r2SCAN+rVV10 run on Ag12Cd5HfSn5TcTe12Se12 (space group C2) finished: shear elastic modulus = 11 GPa, Young's modulus of elasticity = 30 GPa
r2SCAN meta-GGA run on CsCl-type ruthenium monosilicide finished: shear elastic modulus = 122 GPa, Young's modulus of elasticity = 321 GPa
r2SCAN meta-GGA run on Pb2Gd2O7 (space group Fd-3m) finished: shear elastic modulus = 76 GPa, Young's modulus of elasticity = 197 GPa
r2SCAN meta-GGA run on TiTa8N (space group P4/nmm) finished: shear elastic modulus = 72 GPa, Young's modulus of elasticity = 195 GPa
r2SCAN meta-GGA run on TiV5C6 (space group C2/m) finished: shear elastic modulus = 221 GPa, Young's modulus of elasticity = 535 GPa
r2SCAN meta-GGA run on Mo2Co2BeSi (space group Cmcm) finished: shear elastic modulus = 152 GPa, Young's modulus of elasticity = 378 GPa
r2SCAN meta-GGA run on KNa7Ba4Mg4(PO4)8 (space group P1) finished: shear elastic modulus = 48 GPa, Young's modulus of elasticity = 120 GPa
r2SCAN meta-GGA run on Th8Zn5Ga3Si10 (space group P3m1) finished: shear elastic modulus = 63 GPa, Young's modulus of elasticity = 158 GPa
r2SCAN meta-GGA run on Ca9Fe2N8 (space group C2/m) finished: shear elastic modulus = 36 GPa, Young's modulus of elasticity = 89 GPa
r2SCAN meta-GGA run on Sm3ReO8 (space group P21/c) finished: shear elastic modulus = 66 GPa, Young's modulus of elasticity = 173 GPa
r2SCAN meta-GGA run on magnesium sulphate (space group I-4) finished: shear elastic modulus = 8 GPa, Young's modulus of elasticity = 20 GPa
r2SCAN meta-GGA run on Y2Ni4Ga3 (space group Cmce) finished: shear elastic modulus = 43 GPa, Young's modulus of elasticity = 115 GPa
r2SCAN meta-GGA run on CeThO4 (space group Fd-3m) finished: shear elastic modulus = 85 GPa, Young's modulus of elasticity = 222 GPa
DFT-LDA run on Ni2SiP3 (space group R-3) finished: shear elastic modulus = 43 GPa, Young's modulus of elasticity = 118 GPa
r2SCAN+rVV10 run on CaBe2P2 (space group P-3m1) finished: shear elastic modulus = 66 GPa, Young's modulus of elasticity = 159 GPa
DFT (PBEsol) run on GeWO4 (space group P21/c) finished: shear elastic modulus = 36 GPa, Young's modulus of elasticity = 90 GPa
r2SCAN meta-GGA run on CaCu4Al (space group Cmmm) finished: shear elastic modulus = 44 GPa, Young's modulus of elasticity = 114 GPa
r2SCAN+rVV10 run on In2Ga3O6(AsO4) (space group P-3) finished: shear elastic modulus = 56 GPa, Young's modulus of elasticity = 145 GPa
r2SCAN meta-GGA run on BaSc2Te4 (space group Pnma) finished: shear elastic modulus = 26 GPa, Young's modulus of elasticity = 65 GPa
r2SCAN meta-GGA run on niobium monophosphide (space group I41md) finished: shear elastic modulus = 116 GPa, Young's modulus of elasticity = 291 GPa
r2SCAN meta-GGA run on CsTi3O6 (space group Cm) finished: shear elastic modulus = 30 GPa, Young's modulus of elasticity = 78 GPa
r2SCAN meta-GGA run on CaIn2As2 (space group P63/mmc) finished: shear elastic modulus = 34 GPa, Young's modulus of elasticity = 85 GPa
r2SCAN meta-GGA run on Ir3Pt19Cu2Si12 (space group P-42m) finished: shear elastic modulus = 72 GPa, Young's modulus of elasticity = 195 GPa
r2SCAN+U run on nickel(II) tellurite (space group P6322) finished: shear elastic modulus = 20 GPa, Young's modulus of elasticity = 49 GPa